Simulation summary

## MnVO2 (R-3m, #166)
DFT (r2SCAN) results
average volume per atom: 10.2 Å3/atom

## Ni9Rh4In3 (P-43m)
DFT (r2SCAN) results
max. atomic moment: 0.84 μ_B
saturation magnetic polarisation J_s: 0.37 T
unsigned degree of spin polarisation at E_F: 38 %
energy gain of the FM state over the most stable alternative spin configuration: 53 meV per magnetic atom

## NiAs2S4 (P-1, #2)
r²SCAN+rVV10 results
calculated energy band gap: 1.20 eV

## Cr2MnGe (P4/mmm, #123)
DFT (r2SCAN) results
max. atomic moment: 3.83 μ_B
saturation magnetic polarisation J_s: 0.71 T
unsigned degree of spin polarisation at E_F: 7 %